monoclinic As2O5 in P2_1/c, no. 14 | HSE06 | computed bandgap 3.30 eV
cubic Cu-Zn-Al compound CuZnAl in F-43m, no. 216 | r2SCAN | ρ 5.57 g/cm^3 | atomisation energy per atom 3.04 eV per atom | DOS at the Fermi level 0.319 per eV per atom
orthorhombic BaCdTiTe4 (barium cadmium titanium telluride) in Ama2, no. 40 | r2SCAN+rVV10 | ρ 5.29 g/cm^3 | signed distance to the hull of all other phases (positive above) 83 meV/atom | atomisation energy per atom 3.67 eV per atom
hexagonal Lu2Co2I (lutetium cobalt iodide) in P6_3/mmc, no. 194 | r2SCAN | mean atomic volume 22.3 Å^3/atom
tetragonal Y-Fe-Pt compound YFe4Pt2 in P4_2/mnm, no. 136 | r2SCAN | largest local moment 3.07 Bohr magnetons | magnetic polarization J 1.27 T | Fermi-level spin polarization magnitude 19 % | magnetic energy difference ΔE = E_other − E_FM (lowest-energy other order) 119 meV per magnetic atom
double perovskite LiLa2SbO6 (10-1) | r2SCAN | specific surface energy 1.05 J/m^2
orthorhombic IrSbS in Pmn2_1, no. 31 | r2SCAN+rVV10 | magnetization M 0.00 μ_B/atom
Li2ZnGeSe2S2 in Pmn21, (010) surface, against: water | band alignment (HSE06, as a correction to r2SCAN+rVV10) | HER driving force of conduction-band electrons at pH 7 from HSE06 0.84 eV | HSE06 driving force for water oxidation at pH 7 1.00 eV | lesser of the H₂ and O₂ evolution margins in neutral water at the lowest-energy facet with the HSE06 hybrid functional 0.84 eV